DFT results

We ran DFT-PBEsol on Mo self-diffusion along the Σ11 (332)[1-10] symmetric tilt grain boundary in bcc Mo (remark: the same calculation in r2SCAN missed its lab check) and found that its migration activation energy of Mo monovacancies along [1-10] is 1.30 eV, its migration activation energy of Mo monovacancies along [11-3] is 0.83 eV, its self-interstitial migration barrier along [1-10] (Mo) is 0.71 eV and its self-interstitial migration barrier along [11-3] (Mo) is 0.50 eV.